crystal, space group, method, result
Zr₅GaBi₃, P6₃/mcm, r2SCAN, real part ε1 of the complex permittivity for 633 nm light 0.20; imaginary part of the dielectric constant at a wavelength of 633 nm 20
RbCaMnBr₅, C2/c, r2SCAN+U+rVV10 shifted to the HSE06 gap, "n(589 nm) at 12° from the a axis 1.74; b-axis refractive index at 589 nm 1.75; n (λ = 589 nm, E at 10° to c) 1.77"